Simulation summary

compound; symmetry; system; functional; remark; electron band mass [m₀]
TlF; Pm-3m; -; r2SCAN; -; 0.23
monoclinic ordered Mg0.5Cd0.25Hg0.25Te; Cm; +1.5% biaxial strain in the (001) plane, other dimensions held; RPBE; -; 0.10
trigonal TiSiC2; P3m1; -; r2SCAN; doubtful; 0.84
monoclinic ordered Hg0.25Zn0.75Se; Cm; -; LDA; -; 0.04
tetragonal MgMnS2; P-4m2; -; PBE; -; 1.71
rhombohedral ordered Hf0.5Zr0.5O2; R-3m; -; LAK; -; 1.06
orthorhombic ordered Mg0.75Zn0.25Te; Cmmm; +3% uniaxial strain along [001], other dimensions held; PBEsol; doubtful: the gap is so narrow that the bands may be inverted; 0.48
rhombohedral ordered Ge0.2Si0.8; R3m; +3% uniaxial strain along [0001], other dimensions held; PBEsol; -; 0.28
ordered AlSe0.5S0.5; -; 2D slab, on the lattice of Ga2SeS; r2SCAN; -; 0.52
HfGeO4; Pmn21; -; PBEsol; -; 0.36
cubic ordered MgZr0.5Ti0.5O3; Fm-3m; -; AM05; -; 0.28
hexagonal ordered W0.5Mo0.5S2; P-6m2; +2.4% biaxial strain in the (0001) plane, other dimensions held; r2SCAN; -; 0.62
ScSi2VO8; I-4m2; -; mBJ; doubtful; 4.55
monoclinic ordered MgSn0.5Si0.5P2; C2; -; PBEsol; -; 0.36
tetragonal YIn4N5; I4/m; -; r²SCAN+rVV10; -; 0.12
monoclinic YAl3N4; C2/m; -; PBE; -; 0.44